Computed values

An ordered monolayer of the carboxylic acid C9H18O2 (R-COOH → RCOO* + H*, R = octyl, H* on a surface anion) on clean wurtzite ZnO(10-10) slab (molecular coverage 2.98 nm⁻², 1 per periodic cell) was studied in rev-vdW-DF2 (remark: not checked against measurements), where its reaction energy per molecule (from the uncoated surface and the gas, negative if favourable) equals -2.89 eV and its reaction energy per area (from the uncoated surface and the gas, negative if favourable) equals -8.6 eV/nm².

Within BEEF-vdW on rev-vdW-DF2 geometries, an ordered monolayer of the carboxylic acid C7HF5O2 (R-COOH → RCOO* + ½ H2, R = pentafluorophenyl) on adsorbate-free Pt(111) surface (molecular coverage 3 nm⁻², 1 per periodic cell) (remark: not checked against measurements) is found to have a reaction energy per molecule (from the uncoated surface and the gas, negative if favourable) of -0.23 eV and a work function of the uncoated surface of 5.92 eV.

An ordered monolayer of the aminosilane C10H17NSi (O-H* + R-SiMe2(NMe2) → O-SiMe2R* + HNMe2, R = phenyl) on hydroxylated α-Al2O3(1-102) (terminal OH: 4.1 per nm², bridging OH: 4.1 per nm²) (molecular coverage 2.74 nm⁻², 2 per periodic cell) was studied in r2SCAN+rVV10 on rev-vdW-DF2 geometries (remark: not checked against measurements), where its reaction energy per molecule (from the uncoated surface and the gas, negative if favourable) equals -1.17 eV.

An ordered monolayer of the alkyne C14H26 (R-C≡CH → RCC* + ½ H2, R = dodecyl) on adsorbate-free Ni(111) surface (molecular coverage 5.5 nm⁻², 2 per periodic cell) was studied in optB88-vdW on rev-vdW-DF2 geometries (remark: not checked against measurements), where its reaction energy per molecule (from the uncoated surface and the gas, negative if favourable) equals -3.03 eV.

An ordered monolayer of the alkyne C20H38 (R-C≡CH → RCC* + ½ H2, R = octadecyl) on bare Al(111) (3.63 molecules per nm², 1 per cell) was studied in optB88-vdW on rev-vdW-DF2 geometries (remark: not checked against measurements; a thicker slab binds a little more weakly), where its reaction energy per molecule (from the uncoated surface and the gas, negative if favourable) equals -2.63 eV.

Within BEEF-vdW on rev-vdW-DF2 geometries, an ordered monolayer of the phosphonic acid C2H7O3P (R-PO(OH)2 → RPO3H* + H*, R = ethyl, H* on a surface anion) on unpassivated (110) face of rutile-structured SnO2 (molecular coverage 3.11 nm⁻², 2 per periodic cell) (remark: not checked against measurements; sensitive to the slab's thickness; a proton has passed between the heads, so the equation gives their average form) is found to have a reaction energy per molecule (from the uncoated surface and the gas, negative if favourable) of -2.80 eV.

An ordered monolayer of C6H6O (R-OH → RO* + H*, R = phenyl, H* on a surface anion) on unpassivated (110) face of rutile-structured TiO2 (molecular coverage 3.49 nm⁻², 2 per periodic cell) was studied in r2SCAN+rVV10 on rev-vdW-DF2 geometries (remark: not checked against measurements; sensitive to the slab's thickness), where its reaction energy per molecule (from the uncoated surface and the gas, negative if favourable) equals -1.57 eV.

Within rev-vdW-DF2, an ordered monolayer of the thiol C18H38S (R-SH → RS* + H*, R = octadecyl, H* on a surface anion) on clean h-La2O3(0001) surface (molecular coverage 4.99 nm⁻², 2 per periodic cell) (remark: not checked against measurements; includes a rearrangement of the surface) is found to have a reaction energy per molecule (from the uncoated surface and the gas, negative if favourable) of -1.95 eV and a reaction energy per area (from the uncoated surface and the gas, negative if favourable) of -9.7 eV/nm².

Within optB88-vdW on rev-vdW-DF2 geometries, an ordered monolayer of the amine C8H19N (R-NH2 → RNH2*, R = octyl) on adsorbate-free Cu(110) surface (molecular coverage 3.72 nm⁻², 1 per periodic cell) (remark: not checked against measurements; a thicker slab binds a little more weakly) is found to have a reaction energy per molecule (from the uncoated surface and the gas, negative if favourable) of -1.73 eV.

An ordered monolayer of the thiol C11H22S (R-SH → RS* + ½ H2, R = undec-10-enyl) on adsorbate-free Au(111) surface (molecular coverage 4.58 nm⁻², 1 per periodic cell) was studied in optB88-vdW on rev-vdW-DF2 geometries (remark: not checked against measurements; without the metal adatoms that real thiolates bind; without the herringbone reconstruction), where its reaction energy per molecule (from the uncoated surface and the gas, negative if favourable) equals -1.72 eV.

Within BEEF-vdW on rev-vdW-DF2 geometries, an ordered monolayer of the phosphonic acid C6H6F9O3P (R-PO(OH)2 → RPO3H* + H*, R = 1H,1H,2H,2H-perfluorohexyl, H* on a surface anion) on bare AlN(10-10) (3.24 molecules per nm², 1 per cell) (remark: not checked against measurements; protons moved, so the layer isn't quite the equation's product) is found to have a reaction energy per molecule (from the uncoated surface and the gas, negative if favourable) of -6.82 eV.

Within rev-vdW-DF2, an ordered monolayer of the phosphonic acid C12H24F3O3P (R-PO(OH)2 → RPO3H* + ½ H2, R = 12,12,12-trifluorododecyl) on bare Rh(111) (4.6 molecules per nm², 2 per cell) (remark: not checked against measurements) is found to have a reaction energy per molecule (from the uncoated surface and the gas, negative if favourable) of -2.38 eV, a reaction energy per area (from the uncoated surface and the gas, negative if favourable) of -11.0 eV/nm² and a work function of the uncoated surface of 5.46 eV.